a 6-atom Bi cluster on monolayer MoTe2, lowest form found, unreacted with the surface
functional: HSE06+D3(BJ)//r²SCAN+rVV10
remark: the same calculation in r2SCAN+rVV10 missed its lab check
−E_form per atom of the adsorbed cluster, relative to isolated adatoms (positive = stable): 1.72 eV
cluster binding energy per atom with respect to atoms in vacuum (> 0 if bound): 2.40 eV
fragmentation energy into adsorbed clusters of 4 and 2 atoms: 1.53 eV

Ag6/Rh(111), lowest form found, unreacted with the surface
functional: RPBE
remark: the same calculation in r2SCAN+rVV10 missed its lab check
−E_form per atom of the adsorbed cluster, relative to isolated adatoms (positive = stable): 0.14 eV
reaction energy for cluster(N) → cluster(N−1) + isolated adatom, all adsorbed: 0.21 eV
formation energy per atom with respect to bulk metal: -0.09 eV
cluster binding energy per atom with respect to atoms in vacuum (> 0 if bound): 2.11 eV
fragmentation energy into adsorbed clusters of 4 and 2 atoms: 0.31 eV
fragmentation energy into adsorbed clusters of 3 and 3 atoms: 0.28 eV

RuAl(110)-supported Pt_6 cluster (bare support), lowest form found, unreacted with the surface
functional: r²SCAN+rVV10
remark: this method missed its lab check; a larger cell may hold a lower, longer shape; the program warned about an electronic state; the slab's magnetism may be an artefact
−E_form per atom of the adsorbed cluster, relative to isolated adatoms (positive = stable): 0.23 eV
reaction energy for cluster(N) → cluster(N−1) + isolated adatom, all adsorbed: 0.33 eV
formation energy per atom with respect to bulk metal: 0.04 eV
cluster binding energy per atom with respect to atoms in vacuum (> 0 if bound): 6.07 eV
fragmentation energy into adsorbed clusters of 4 and 2 atoms: 0.82 eV
fragmentation energy into adsorbed clusters of 3 and 3 atoms: 0.34 eV

Mn_5 on clean C54 TiSi2(001), lowest form found, unreacted with the surface
functional: r²SCAN+rVV10
remark: this method missed its lab check; rests on an intact structure that is metastable against reacting with the surface; the thin slab distorts; the surface is metastable, as it has a lower form
−E_form per atom of the adsorbed cluster, relative to isolated adatoms (positive = stable): 0.52 eV
reaction energy for cluster(N) → cluster(N−1) + isolated adatom, all adsorbed: 0.66 eV
cluster binding energy per atom with respect to atoms in vacuum (> 0 if bound): 3.01 eV
fragmentation energy into adsorbed clusters of 3 and 2 atoms: 0.39 eV